Computed values

r²SCAN with spin–orbit coupling gives CaV(CO3)2 (R-3) a local orbital moment on V for spin quantisation along the c axis of -0.025 μB and an orbital moment of V for a-axis magnetisation of -0.027 μB.
r²SCAN+rVV10 predicts that Rb3Ce2AcTe6 (C2/m) has a mean net atomic charge of Rb from Bader analysis of 0.78 e, a mean net atomic charge of Ce from Bader analysis of 1.73 e, a mean net atomic charge of Ac from Bader analysis of 1.92 e and a mean net atomic charge of Te from Bader analysis of -1.29 e.
r2SCAN meta-GGA predicts that NaBaSc(BO3)2 (R-3) has an effective mass of holes in the a–b plane of 1.4 m₀.
r2SCAN meta-GGA predicts that Na2TiSi4O11 (I4/m) has a NN Si–O separation of 1.59 Å, a NN Ti–O separation of 1.90 Å and a NN Na–O separation of 2.36 Å.
r²SCAN+U gives MnTiV4O12 (C2) an electric field gradient V_zz at Mn of -3.93 ×10²¹ V/m², a (V_xx − V_yy)/V_zz at the Mn site of 0.73, a magnitude of C_Q(Mn) of 31.3 MHz, a highest zero-field quadrupole resonance frequency of the Mn nuclei of 8.66 MHz, an electric field gradient V_zz at Ti of 2.27 ×10²¹ V/m² and a (V_xx − V_yy)/V_zz at the Ti site of 0.41.
r²SCAN+rVV10 gives CaHfSb2 (R-3m) a shear modulus of elasticity of 36.9 GPa, a Young's modulus of 92.4 GPa, a Poisson's coefficient ν of 0.25, a ρ_calc of 6.95 g/cm^3, a bulk modulus of 62.0 GPa and a universal anisotropy factor A_U of 1.4.
r2SCAN meta-GGA predicts that CuZnSeS (R3m) has a DOS at the Fermi level of 0.54 per eV per atom.
r2SCAN meta-GGA predicts that LaCu2Zn3 (P6/mmm) has a magnitude of C_Q(Cu) of 16.0 MHz, a highest zero-field quadrupole resonance frequency of the Cu nuclei of 8.01 MHz, an electric field gradient V_zz at Zn of -3.35 ×10²¹ V/m², a (V_xx − V_yy)/V_zz at the Zn site of 0.38, a magnitude of C_Q(Zn) of 9.87 MHz and a highest zero-field quadrupole resonance frequency of the Zn nuclei of 2.88 MHz.
r2SCAN meta-GGA predicts that Ti2CuAu (P4/mmm) has a calculated band gap in the presence of spin-orbit coupling of 0.00 eV.
r2SCAN meta-GGA gives AgPuS2 (P21/m) a density of states effective mass for electrons of 9.3 m₀, an effective density of states in the conduction band at room temperature of 7.1e+20 cm⁻³, a splitting between the lowest CB and the next like-spin CB of 0.00 eV, a hole effective mass m_h* of 9.2 m₀, a hole DOS mass m_dh of 8.3 m₀ and a hole effective density of states (Nv) at room temperature of 6e+20 cm⁻³.
r2SCAN meta-GGA predicts that Y3MnS6 (Cmc21) has a largest sphere-integrated spin magnetisation of 3.57 μB and an energy by which the best altermagnetic configuration is favored over the best non-altermagnetic one of -2.1 meV per magnetic atom.
r2SCAN meta-GGA gives Sn2SbO6 (P42/mnm) an absorption cross section per particle volume (C_abs/V) for a small sphere immersed in water, 400 to 700 nm of 11 μm²/μm³ and an absorption cross section per particle volume (C_abs/V) for a small sphere immersed in water, 700 to 1350 nm of 18 μm²/μm³.
r²SCAN+rVV10 predicts that FrAtBr2 (R-3m) has a CBM effective mass of 0.71 m₀.
r2SCAN meta-GGA gives Na5WO4N (Cmc21) a Pugh's ductility index (B/G) of 1.68, a longitudinal elastic wave velocity (v_l) of 5.22 km/s, a shear-wave speed c_s of 3.01 km/s, a Debye-averaged speed of sound of 3.34 km/s, a Debye characteristic temperature of 417 K and a κ_min of 1.1 W m⁻¹ K⁻¹.
r2SCAN meta-GGA predicts that In2SiF6 (P63mc) has a calculated minimum vertical gap between the valence and conduction bands of 4.01 eV.
r²SCAN+rVV10 gives Fr3GaO3 (C2/m) a mean net atomic charge of Fr from Bader analysis of 0.81 e, a mean net atomic charge of Ga from Bader analysis of 1.78 e and a mean net atomic charge of O from Bader analysis of -1.40 e.
r2SCAN meta-GGA gives Co3Ir (Pmmn) a formation energy per atom of 0.02 eV atom⁻¹.
r²SCAN+U predicts that Sr2CoHfO6 (Fm-3m) has a magnitude of m_s(Co) with SOC of 0.97 μB.
r2SCAN meta-GGA gives MgHgP2O7 (P-1) a hole effective mass at 10° from the normal to the ac plane of 1.9 m₀ and a hole effective mass m_h* at 7° from [100] of 3.5 m₀.
r2SCAN meta-GGA gives CaMg2In4 (I4/mmm) (remark: metallic, and in good metals electrons carry most of the heat) a Pugh's ductility index (B/G) of 5.43, a longitudinal elastic wave velocity (v_l) of 3.24 km/s, a shear-wave speed c_s of 1.24 km/s, a Debye-averaged speed of sound of 1.41 km/s, a Debye characteristic temperature of 144 K and a κ_min of 0.37 W m⁻¹ K⁻¹.
r2SCAN meta-GGA gives PdAu2Sn6 (C2/m) an Im ε_inter at ħω = 0.5 eV of 84, an Im ε_inter at ħω = 0.75 eV of 57, an Im ε_inter at ħω = 1 eV of 51, an Im ε_inter at ħω = 1.25 eV of 42, an Im ε_inter at ħω = 1.5 eV of 34 and an Im ε_inter at ħω = 2 eV of 31.
r²SCAN+rVV10 gives CaLaY2As4 (P2/m) a magnitude of C_Q(La) of 5.95 MHz and a highest zero-field quadrupole resonance frequency of the La nuclei of 1.20 MHz.
r2SCAN meta-GGA gives LuFeC2 (Amm2) a Fe local moment of 1.68 μB.
r2SCAN meta-GGA predicts that TaMo3 (P4/nmm) has an absorption cross section per particle volume (C_abs/V) for a small sphere immersed in water, 400 to 700 nm of 9.9 μm²/μm³ and an absorption cross section per particle volume (C_abs/V) for a small sphere immersed in water, 700 to 1350 nm of 3.8 μm²/μm³.